Computed values

| formula | symmetry | case | functional | remark | result |
|---|---|---|---|---|---|
| cuprite cuprous oxide | - | Pd at an interstitial site | r2SCAN with HSE06 band edges | a lower state may be missing; a further charge may be stable | most positive stable charge 0.00 e; lowest stable defect charge state -1 e |
| ordered ZnSe0.25S0.75 | P-43m, cubic | As atom occupying a S lattice site, alloy with ordered site occupancies | DD-RSH-CAM | this method missed its lab check | most positive stable charge 2 e; lowest stable defect charge state -1 e |
| rhombohedral bismuth selenide | R-3m, rhombohedral | K atom occupying a Bi lattice site | r2SCAN+rVV10 with HSE06 band edges | a further charge may be stable; this method missed its lab check | most positive stable charge 0.00 e; lowest stable defect charge state -2 e |
| ordered Mg0.5Zn0.5O | Pmc2_1, orthorhombic | Ba atom occupying a Mg lattice site, alloy with ordered site occupancies | DFT-HSE06 | - | most positive stable charge 1 e; lowest stable defect charge state 0.00 e |
| freestanding 2H-WSe2 (monolayer, 4% biaxial tensile strain) with one adsorbed F atom | - | - | dielectric-dependent range-separated hybrid r2SCAN | - | stable charge state, max. 1 e; lowest thermodynamically stable charge state -1 e |
| Aurivillius-phase strontium bismuth tantalate | Cmc2_1, orthorhombic | Ar at an interstitial site | r2SCAN with HSE06 band edges | the carriers may be the host's own; a lower state may be missing; the guest may have taken a host atom's site; a further charge may be stable | most positive stable charge 2 e |
| Bi3SbTe6 | R-3m, rhombohedral | Ag at an interstitial site, alloy with ordered site occupancies | r2SCAN+rVV10 with HSE06 band edges | a lower state may be missing; this method missed its lab check | most positive stable charge 1 e; lowest stable defect charge state 0.00 e |
| trigonal Te | P3121 | interstitial Au | DD-RSH-CAM | a lower state may be missing; a further charge may be stable; this method missed its lab check | most positive stable charge 1 e; lowest stable defect charge state 0.00 e |
| ScAl7N8 | Cm | interstitial P, an ordered alloy | DFT-HSE06 | a lower state may be missing; the guest may have taken a host atom's site; this method missed its lab check | most positive stable charge 5 e |
| stibnite antimony trisulfide | - | Ag atom occupying a Sb lattice site, Wyckoff position 4c, coordinated by 6 S at an average distance of 2.84 Å | r2SCAN+rVV10 with HSE06 band edges | a lower state may be missing; a further charge may be stable | most positive stable charge 2 e |
| ordered Hf0.5Zr0.5O2 | Cmmm, orthorhombic | Sr atom occupying a Zr lattice site | DFT-HSE06 | a further charge may be stable | most positive stable charge 1 e; lowest stable defect charge state -2 e |
| bixbyite In2O3 | Ia-3 | As on O's site | DD-RSH-CAM | the carriers may be the host's own; a charge may not be stable; a further charge may be stable; this method missed its lab check | most positive stable charge 7 e |
| ordered Mg0.5Zn0.5Se | P-4m2, tetragonal | C atom occupying a Zn lattice site, alloy with ordered site occupancies | r2SCAN+rVV10 with HSE06 band edges | - | most positive stable charge 2 e |
| zirconium silicate | I4_1/amd, tetragonal | Cr atom occupying a Zr lattice site | DFT-HSE06 | this method missed its lab check | most positive stable charge 1 e; lowest stable defect charge state -2 e |
| luzonite Ga0.75Al0.25As | - | Ge atom occupying an Al lattice site, alloy with ordered site occupancies | DD-RSH-CAM | this method missed its lab check | most positive stable charge 1 e; lowest stable defect charge state 0.00 e |
| MgAl2O4 spinel | Fd-3m | Gd on Mg's site | DD-RSH-CAM | a lower state may be missing; the carriers may be the host's own; a further charge may be stable; this method missed its lab check | most positive stable charge 1 e |
| ordered In0.75Al0.25As | P-43m, cubic | Ir atom occupying an In lattice site, alloy with ordered site occupancies | DFT-HSE06 | a charge may not be stable | most positive stable charge 2 e; lowest stable defect charge state -1 e |
| ordered Mg0.25Zn0.75Se | P-43m, cubic | Nb atom occupying a Zn lattice site, alloy with ordered site occupancies | DD-RSH-CAM | a charge may not be stable | most positive stable charge 3 e |
| zinc-blende GaSb | F-43m | Au on Ga's site | DD-RSH-CAM | - | most positive stable charge 0.00 e; lowest stable defect charge state -2 e |
| wurtzite cadmium sulfide | - | Pd at an interstitial site | DD-RSH-CAM | a lower state may be missing; a further charge may be stable; this method missed its lab check | most positive stable charge 2 e; lowest stable defect charge state 0.00 e |
| zinc-blende ZnTe | - | K atom occupying a Zn lattice site | DD-RSH-CAM | this method missed its lab check | most positive stable charge 1 e; lowest stable defect charge state -1 e |
| ordered Ga0.875Al0.125As | F-43m, cubic | O atom occupying an As lattice site, ordered alloy, 16e site, 1 Al + 3 Ga neighbours at a mean 2.45 Å | DFT-HSE06 | a further charge may be stable; this method missed its lab check | most positive stable charge 1 e; lowest stable defect charge state -1 e |
| α-tellurium dioxide | - | K atom occupying a Te lattice site | DD-RSH-CAM | - | most positive stable charge 1 e; lowest stable defect charge state -3 e |
| zinc-blende CdTe | F-43m | P on Te's site | r2SCAN+rVV10 with HSE06 band edges | this method missed its lab check | most positive stable charge 0.00 e; lowest stable defect charge state -1 e |